Simulation summary

1. GaTi5S8 [C2/m, No. 12]: r2SCAN meta-GGA density of electronic states at ε_F 0.42 per eV per atom
2. Ca3Rh2Ga4 [C2/m, No. 12]: r2SCAN meta-GGA electric field gradient (EFG) V_zz at rhodium nuclei -2.49 ×10²¹ V/m², (V_xx − V_yy)/V_zz at the Rh site 0.83
3. Hf4Co4Si7 [I4/mmm, No. 139]: r2SCAN meta-GGA elastic modulus c11 391 GPa, elastic modulus c12 124 GPa, elastic modulus c13 89.4 GPa, elastic modulus c33 392 GPa, elastic modulus c44 116 GPa, elastic modulus c66 145 GPa
4. SrPd2SnBi [P4/nmm, No. 129]: r2SCAN meta-GGA average Bader charge of Sr 1.43 e, average Bader charge of Pd -0.75 e, average Bader charge of Sn 0.19 e, average Bader charge of Bi -0.11 e
5. copper antimony disulphide [C2/c, No. 15]: r2SCAN meta-GGA elastic modulus c11 80.1 GPa, elastic modulus c12 28.8 GPa, elastic modulus c13 18.2 GPa, elastic modulus c22 37.6 GPa, elastic modulus c23 23.1 GPa, elastic modulus c33 58.1 GPa
6. In2USnO8 [Cmmm, No. 65]: r2SCAN shifted to the HSE06 gap long-wavelength refractive index 2.05, electronic part of the relative permittivity (ε_el) 4.18, optical constant n at 589 nm 2.10, long-wavelength birefringence 0.162, birefringence (λ = 589 nm) 0.175, Abbe number 26
7. TlMnBr4 [P-1]: r2SCAN+U+rVV10 mean atomic volume 30 Å³ per atom
8. Li3TbDy2Se6 [C2/m, No. 12]: r2SCAN meta-GGA d_NN(Li–Se) 2.84 Å, d_NN(Dy–Se) 2.85 Å, d_NN(Tb–Se) 2.86 Å
9. Mg3Zn2In [P4/mmm, No. 123]: r2SCAN meta-GGA unscreened free-electron (Drude) plasma energy 8.87 eV, lowest principal unscreened plasma frequency 8.74 eV, first (lowest) plasmon energy 11.67 eV, localised surface plasmon Q factor (−ε_1/ε_2) for 633 nm light 1.3, total solar absorptance of an opaque surface 14 %, visible transmittance T_vis at a film thickness of 10 nm 18 %
10. ZnIn2Ga [R3m, No. 160]: r2SCAN meta-GGA unscreened free-electron (Drude) plasma energy 8.63 eV, lowest principal unscreened plasma frequency 8.06 eV, first (lowest) plasmon energy 11.52 eV, localised surface plasmon Q factor (−ε_1/ε_2) for 633 nm light 1.1, total solar absorptance of an opaque surface 17 %, visible transmittance T_vis at a film thickness of 10 nm 11 %
11. Pa2NiSi3 [Pmm2, No. 25]: r2SCAN meta-GGA avg. Bader vol. (Pa) 20.8 Å^3, avg. Bader vol. (Ni) 15.6 Å^3, avg. Bader vol. (Si) 17.1 Å^3
12. Ag2GaCrF8 [Cmmm, No. 65]: r2SCAN+U mean atomic volume 14 Å³ per atom
13. RbKSb2S4 [C2, No. 5]: r2SCAN+rVV10 hydrostatic pressure coefficient of the energy gap -86.9 meV/GPa, calculated V(dE_g/dV) 1.44 eV, calculated volume deformation potential of the minimum direct band gap 2.10 eV, bulk modulus under hydrostatic loading 16.6 GPa
14. TlRhUSe3 [Cmcm, No. 63]: r2SCAN+rVV10 mean atomic volume 25 Å³ per atom
15. Ca2SnO4 [Pccn]: r2SCAN meta-GGA energy spacing of the two uppermost valence bands 0.00 eV
16. BaCoCm2S5 [I4/mcm]: r2SCAN meta-GGA conduction-band effective mass parallel to the ab plane 1.9 m₀, c-axis electron effective mass 0.54 m₀
17. Li2AlVO4 [P-1]: r2SCAN+U energy above the hull (EAH) 19 meV per atom, ρ 3.79 g/cc
18. CaEuNCl [R3m]: r2SCAN meta-GGA energy above the hull (EAH) 10 meV per atom, atomisation energy per atom 4.38 eV per atom, ρ 5.01 g/cc
19. Na3CeU2Se6 [C2/m]: r2SCAN+rVV10 d_NN(U–Se) 2.95 Å, d_NN(Ce–Se) 2.98 Å, d_NN(Na–Se) 3.02 Å
20. LaNi2GaP [P4/nmm, No. 129]: r2SCAN meta-GGA magnitude of C_Q(Ga) 13.9 MHz, highest nuclear quadrupole resonance frequency of gallium 6.94 MHz, electric field gradient (EFG) V_zz at phosphorus nuclei 1.09 ×10²¹ V/m², (V_xx − V_yy)/V_zz at the P site 0.00
21. MgRh2Ir [Imm2]: r2SCAN meta-GGA (remark: metallic, and in good metals electrons carry most of the heat) B/G 2.13, longitudinal sound velocity 5.43 km/s, shear wave velocity 2.92 km/s, Debye velocity 3.26 km/s, Θ_D 401 K, amorphous limit of the lattice thermal conductivity 1.1 W/m-K
22. Zr2At3Cl3 [Amm2, No. 38]: r2SCAN+rVV10 shifted to the HSE06 gap refractive index along the a axis at 589 nm 0.60, refractive index at 589 nm for light polarized along b 2.39, refractive index n in the crystallographic c direction at λ = 589 nm 2.32
23. EuAgIn [Imm2], 151Eu Mössbauer spectrum: r2SCAN meta-GGA average Mössbauer isomer shift (IS) referenced to EuF3 -8.9 mm/s
24. ferrous pseudobrookite (FeTi2O5): HSE06 hybrid DFT calculated smallest valence-to-conduction band separation at the same k-point 2.00 eV